Within r2SCAN+rVV10, a single Ru adatom on W(110) with Pb in a quarter of its top layer (remark: this method missed its lab check on metal adatoms; the added element's arrangement is assumed; one such structure, met by chance) is found to have an adsorption energy from the free atom, once it has entered or rearranged the surface of -7.721 eV.

Within rev-vdW-DF2, Si-terminated NiSi2(111) with an adlayer of OH (in-plane cell area 1.15 nm²) (remark: the surface itself rearranges) is found to have a work function (9.5 per nm²) of 4.68 eV, a mean Bader charge per adsorbate (9.5 per nm²) of -0.79 e, a work function (11.3 per nm²) of 4.54 eV and a mean Bader charge per adsorbate (11.3 per nm²) of -0.79 e.

the aqueous equilibrium [Ru(NH3)5(H2O)]²⁺ ⇌ [Ru(NH3)5(OH)]⁺ + H⁺ was studied in r2SCAN-D4/SMD//B3LYP-D4 with no outer waters and a literature proton hydration energy (remark: the same calculation in ωB97M-V/SMD missed its lab check; the method's mean absolute error on like measurements is 4.0 log units), where its pKa at 25 °C equals 15.0.

The reaction Si-H* + HfCl4 → Si-Cl* + HfHCl3 on β-phase Si3N4 (0001) facet with areal densities [Si-H] = 6.0 nm⁻² and [NH] = 6.0 nm⁻² (A = 1.50 nm² per cell) was studied in HSE06-D3(BJ)//r2SCAN+rVV10 (remark: r2SCAN+rVV10 missed its lab check on barriers), where its activation barrier (from the adsorbed state) equals 1.53 eV and its transition-state energy (relative to the separated reactants) equals 0.64 eV.

A surface Mo atom (bonded to 2 O and 10 Mo, and to Br of the adsorbate; 1.2 Å below the adsorbate-free surface's top heavy atom; one of 2 alike) beside intact adsorbed HfBr4 on Mo(110)-(2×1) with 0.5 ML of O in threefold hollow sites (θ = 0.89 nm⁻²) was studied in PBEsol ΔSCF on r2SCAN+rVV10 geometries (remark: its lab check passed, but had no case like this; partly dissociated, with a bond stretched by over 18%), where its core-level Mo 3d5/2 binding energy (from the Fermi level, calibrated to one measured line) equals 228.23 eV and its core-level Mo 3d5/2 binding-energy shift (relative to the substrate's own line) equals 0.33 eV.

The etch step XeF2(g) → F (on 3 Nb) + XeF (on 3 Nb) (XeF2 breaking its Xe-F bond) on bare Nb(110) (1.23 nm² cell) was studied in r2SCAN+rVV10 (remark: not checked against measurements; no saddle was found), where its activation barrier (from the start of the path) equals 0.00 eV.

Au in an interstitial site at the coherent twin boundary with (111) twin plane in Si (Fd-3m) (charge state +1) was studied in HSE06 on r2SCAN geometries (VASP) (remark: not checked against measurements), where its segregation energy (on the lowest site in the fault, negative if bound) equals -0.119 eV.

c-C5H5(a) → c-[CCHCHCHCH](a) + H(a) on Rh(111) was studied in rev-vdW-DF2 (remark: this method missed its lab check), where its activation barrier from the adsorbed reactant equals 1.13 eV.

Sn interstitial in hydrogenated amorphous silicon carbonitride (a-SiCN:H, 39 at.% H) (charge 0 e, most stable site in each amorphous cell, cell-averaged) was studied in r2SCAN+rVV10 on r2SCAN geometries (remark: not checked against measurements; the glass is a bond-switching model), where its solution energy (against bulk Sn) equals 1.13 eV and its solution energy (against a free Sn atom) equals -2.26 eV.

Within a collision-limit estimate on CCSD(T)//PBE0-D3(BJ), the gas-phase reaction Pb(OMe)4 → Pb(OMe)3 + OMe (remark: not checked against measurements; the program warned about an electronic state) is found to have a log10 of an upper bound on the high-pressure rate constant in s⁻¹ (200 °C) of -1.8, a log10 of an upper bound on the high-pressure rate constant in s⁻¹ (300 °C) of 1.9 and a log10 of an upper bound on the high-pressure rate constant in s⁻¹ (400 °C) of 4.4.

Within scalar-relativistic LDA, the Sc–Ir pair (neutral atoms, isolated) (ΔE = E_pair − ΣE_atom, lowest electronic state identified) (remark: not checked against measurements; lacks spin-orbit coupling, which matters here) is found to have an interaction energy (1.6 Å apart) of -3.347 eV and an interaction energy (1.8 Å apart) of -7.309 eV.

Within ωB97M-V//ωB97X-D3(BJ), gaseous In(SiH3) (name: (silyl)indium) is found to have a change in the cation's energy on relaxing from the neutral's geometry of -0.30 eV and a change in the anion's energy on relaxing from the neutral's geometry of -0.06 eV.

gaseous SeHPh (name: hydrido(phenyl)selenium) was studied in r2SCAN-D4//ωB97X-D3(BJ) (remark: not checked against measurements), where its vertical ionization energy equals 7.98 eV and its adiabatic ionization energy equals 7.93 eV.

Within RPBE-D3//r2SCAN+rVV10, HCl adsorbed on hydroxylated monoclinic ZrO2(-111), with 4.5 bridging OH per nm² (coverage 0.75 per nm², reacted: split into Cl (on Zr) and H (on O), 1 Cl-H bond opened) (remark: not checked against measurements) is found to have a reactive adsorption energy from the gas (negative if exothermic) of -1.64 eV.

the ReO3⁻ + Cl dissociation channel of isolated ReO3Cl⁻ was studied in ωB97M-V//ωB97X-D3(BJ) (remark: not checked against measurements), where its dissociation energy at 0 K equals 2.55 eV.

Within PBEsol on rescaled r2SCAN geometries, I(i) migration in Al2Cu (I4/mcm) (pathway passes through substitutional I on the Al site, with the Al atom kicked out) (remark: not checked against measurements; the small cell strains the interstitial, raising its energy; the small cell strains the saddle, raising its energy; the whole cell distorts at a saddle, so it may depend much on the cell's size) is found to have a migration barrier for diffusion in three dimensions (without zero-point energy) of 1.42 eV and a migration barrier for diffusion in three dimensions (with zero-point energy from r2SCAN) of 1.42 eV.

Within transition-state theory on optB88-vdW//r2SCAN+rVV10, the reaction O-[C4H12NSi]* + MoO2Cl2 → O-MoOCl2(O[C4H12NSi])* at a full inhibitor layer of (dimethylamino)trimethylsilane (bound by SiMe3(NMe2) → SiC4H12N* + CH3*; 0.9 per nm²) on bare amorphous Al2O3 surface (surface cell area 1.11 nm², p = 10 Pa) (remark: not checked against measurements; an unconfirmed saddle; one patch of a glass that a learned potential made; with estimated vibrations) is found to have a log10 of the rate constant of the reaction from the adsorbed state in s⁻¹ (400 °C) of -7.7.

the vapor-phase elimination of atomic Cl from SiCl3(SH) to give SiCl2(SH) was studied in B2GP-PLYP-D3(BJ)//ωB97X-D3(BJ) (remark: not checked against measurements), where its bond dissociation energy at 0 K equals 4.55 eV.

Within DD-PBE0, an O vacancy in amorphous Ga-Zn oxide (Ga:Zn = 1:2) (156-atom sample no. 2) (remark: a learned potential made the glass; not checked against measurements; corrected for the glass's own relaxation) is found to have a transition level below conduction band (+2/0, between each charge's most stable site) of 0.30 eV.

Within r2SCAN meta-GGA, calcium and zirconium co-doped Al0.75Sc0.25N, hexagonal BN-like polymorph with planarity enforced, 2.08% and 2.08% of cation sites respectively (stress-free, Al34Sc12ZrCaN48 SQS supercell, one configuration) (remark: not checked against measurements) is found to have a lattice constant a of 3.422 Å and a lattice constant c of 4.294 Å.

CH3C(CH2)OH* dissociation to CH2C(CH2)OH* + H* at the (111) surface of copper was studied in rev-vdW-DF2 (remark: this method missed its lab check), where its activation barrier from the adsorbed reactant equals 1.17 eV and its energy of the transition state relative to the gas-phase reactant equals 0.56 eV.

gaseous RuCp(allyl) (name: (allyl)(cyclopentadienyl)ruthenium) was studied in ωB97X-D3(BJ), where its Hirshfeld charge on the Ru atom equals 0.33 e, its Hirshfeld charge on the cyclopentadienyl ligand equals -0.13 e and its Hirshfeld charge on the allyl ligand equals -0.19 e.

Within B2GP-PLYP-D3(BJ)//ωB97X-D3(BJ), gaseous ZrF4(CO) (name: carbonyltetrafluorozirconium) (remark: not checked against measurements; DFT may falsely share the charge between the ion's pieces) is found to have an adiabatic ionization energy (the cation is in loosely held pieces) of 12.23 eV.

the second transition state (TS2) in the mechanism by which HBr cleaves the In–P bond of In(OH)2(H2O)-PH2 (a cluster representing InP) in water (3 further explicit waters, etchant at 1 mol/L, its parts already together, a path on which the metal first binds the new group; at this point: In-O forms, In-P breaks and H transfer) was studied in ωB97M-V/SMD//B3LYP-D4, where its In-P Wiberg bond order (bond to the leaving group) equals 0.18, its intrinsic atomic orbital charge on the central In equals 1.37 e, its intrinsic atomic orbital charge on the leaving P equals -0.60 e and its In-O Wiberg bond order (forming bond) equals 0.29.

Within r2SCAN+rVV10, the band of the umbrella of CH3 bonded to three Ru (one mode per cell) at the reacting site before the step Me* + H* → CH4 (earlier: CH4 dissociates at a bond to H) on uncovered (0001) face of ruthenium (in-plane cell area of 1.0 nm²) (remark: not checked against measurements) is found to have an infrared intensity (per cell, field normal to the surface) of 17 km/mol.

the aqueous reaction with reactants H2O2 and GeH(GeH3)2(SiH3) and products H2O and Ge(OH)(GeH3)2(SiH3) (undissociated solutes at 1 mol L⁻¹ in pure water, no explicit solvent molecules) was studied in ωB97M-V/C-PCM//B3LYP-D4 (remark: checked against only a few measurements), where its Gibbs energy of reaction at 25 °C equals -338.1 kJ/mol.

Within r2SCAN + Landauer transport, the fcc Rh(111) / δ-Ni2Si(010) junction (bottom-to-top order, 11:2 surface-cell match, maximum strain 1.7%, 1° twist between close-packed rows of successive crystals) (remark: this method missed its lab check on sharp joins of pure metals; an idealized interface; it has moments that may be an artifact) is found to have a specific resistance of 1.09 fΩ m², a mean electron reflection probability (incident from the lower Rh) of 78.0 %, a mean electron reflection probability (incident from the upper Ni2Si) of 27.9 % and a Landauer conductance per area of 0.4875 ×10¹⁵ S/m².

Rh on a lattice site (Rh(Au)) in Au (Fm-3m) was studied in PBEsol + defect scattering theory, where its residual resistivity in the dilute limit equals 2.59 μΩ cm per at.%.

layered hexagonal GaN with buckling suppressed by constraint (lattice-matched in plane to wurtzite (0001), biaxially strained by 0%) was studied in r2SCAN+rVV10, where its mean Bader charge of Ga equals 1.71 e and its mean Bader charge of N equals -1.71 e.

An In atom (bonded to 5 O; 2.20 Å from the defect) at an O vacancy (charge +2; the missing O was bonded to 2 In and 2 Zn; nearest metals In at 2.2 Å, Zn at 2.5 Å, Zn at 2.5 Å, In at 2.7 Å and In at 3.2 Å) in amorphous In-Zn oxide (In:Zn = 1:3) was studied in LAK on r2SCAN geometries (remark: such values missed their lab check, which had only other elements; a learned potential made the glass), where its quadrupole coupling C_Q of ¹¹⁵In equals 258 MHz.

Within r2SCAN+rVV10, the reaction La(CH3)* + F* + CH4(g) → La(CH3)2* + HF(g) at a top La atom (originally bonded to 9 F) on (0001) facet of LaF3 (surface area of 1.33 nm² per cell) (remark: not checked against measurements) is found to have a reaction energy of the ligand's uptake of 3.07 eV.

Within r2SCAN+rVV10, one HCl molecule in borophosphosilicate glass with three B and two P to 14 Si (modelled as Si28B6P4O75) (at one cell's lowest site, centred 2.84 Å from the nearest atom of the undisturbed glass, closest contact H to O 1.65 Å, at rest) (remark: the glass is a bond-switching model; for the intact gas, which may also react with the glass) is found to have a Bader charge of the molecule of -0.04 e, a bond length in the molecule of 1.326 Å, a largest displacement of an atom of the glass of 0.15 Å and a strain energy of the glass of 0.06 eV.